First-principles data

MgPtGa [I4mm]
functional: PBEsol
electronic density of states near the Fermi level (within about 0.2 eV): 0.272 states/eV per atom
mean carrier speed at the Fermi energy: 8.410 10⁵ m/s

TaRu2In [Fm-3m]
functional: r²SCAN+SOC
remark: doubtful: the average over energy may be far from the value at the Fermi level itself, and can even change the other way
electronic density of states near the Fermi level (within about 0.2 eV): 0.128 states/eV per atom

Sc$_{3}$Au$_{2}$Ga$_{4}$ [C2/m]
functional: PBEsol
electronic density of states near the Fermi level (within about 0.2 eV): 0.554 states/eV per atom

Ru$_{2}$Nb$_{2}$C$_{3}$ [C2/m], +2% biaxial strain in the (010) plane
functional: r2SCAN
electronic density of states near the Fermi level (within about 0.2 eV): 0.382 states/eV per atom
energy relative to the unstrained structure: 10.57 meV/atom
avg. in-plane stress (+ = tension): 6.955 GPa

Ag$_{8}$Cu [P$\bar{3}$m1]
functional: vdW-DF-cx
electronic density of states near the Fermi level (within about 0.2 eV): 0.272 states/eV per atom

Ta5RuGe2 [P-4m2], on the lattice of V5RuGe2
functional: r²SCAN+D3(BJ)-ATM
electronic density of states near the Fermi level (within about 0.2 eV): 0.300 states/eV per atom

Ti$_{2}$Pd$_{4}$Ni$_{2}$B [I4/mmm]
functional: PBEsol
electronic density of states near the Fermi level (within about 0.2 eV): 1.471 states/eV per atom
spin polarisation of the electronic states near the Fermi level: 40.67 %
maximum local spin moment: 0.665 μ_B

CrRh6Sn [P4/mmm]
functional: r2SCAN
electronic density of states near the Fermi level (within about 0.2 eV): 0.816 states/eV per atom
spin polarisation of the electronic states near the Fermi level: 24.42 %
maximum local spin moment: 2.284 μ_B

CaCu4As2 [R-3m]
functional: OFR2
electronic density of states near the Fermi level (within about 0.2 eV): 0.205 states/eV per atom

SrPd$_{5}$Ge$_{2}$ [Immm]
functional: r2SCAN
electronic density of states near the Fermi level (within about 0.2 eV): 0.403 states/eV per atom

Ge3S2Te4 [P3m1], -1% biaxial strain in the (0001) plane
functional: MVS
electronic density of states near the Fermi level (within about 0.2 eV): 0.518 states/eV per atom

Gd$_{2}$Co$_{2}$B$_{3}$C [P1], at 6 GPa
functional: HSE06
electronic density of states near the Fermi level (within about 0.2 eV): 0.218 states/eV per atom
spin polarisation of the electronic states near the Fermi level: 5.85 %
maximum local spin moment: 7.027 μ_B

TiWCSi [R3m], on the lattice of ZrWCSi
functional: r2SCAN
electronic density of states near the Fermi level (within about 0.2 eV): 0.496 states/eV per atom
mean carrier speed at the Fermi energy: 3.489 10⁵ m/s

KRhCl6 [R-3]
functional: r2SCAN
remark: doubtful: a missing or small moment may come from starting with too little spin, or none
electronic density of states near the Fermi level (within about 0.2 eV): 1.015 states/eV per atom

MgNbCu2 [Fm-3m]
functional: MN15-L
electronic density of states near the Fermi level (within about 0.2 eV): 0.551 states/eV per atom
mean carrier speed at the Fermi energy: 4.209 10⁵ m/s

K$_{2}$TiN$_{2}$ [P$\bar{3}$m1], -1.2% biaxial strain in the (0001) plane
functional: r²SCAN+rVV10
electronic density of states near the Fermi level (within about 0.2 eV): 0.433 states/eV per atom
energy relative to the unstrained structure: 3.294 meV/atom
avg. in-plane stress (+ = tension): -2.390 GPa